First-principles data

hexagonal diamond Si, substitutional Cd atom (Cd_{Si}), 1/48 substitution | DFT (r2SCAN) | a-axis lattice constant 3.839 angstrom | cell parameter along the c axis 6.379 angstrom | average distance from the dopant site to its 4 nearest neighbors 2.527 angstrom | change in average atomic volume 0.973 %